Within HSE06+SOC, holes in Bi2O2Te (space group I4/mmm) is found to have a Seebeck coefficient at 600 K (doping 1e+18 per cm³) of -10 μV/K, a Seebeck coefficient at 600 K (doping 1e+19 per cm³) of 18 μV/K, a Seebeck coefficient at 600 K (doping 1e+20 per cm³) of 157 μV/K and a Seebeck coefficient at 600 K (doping 1e+21 per cm³) of 56 μV/K.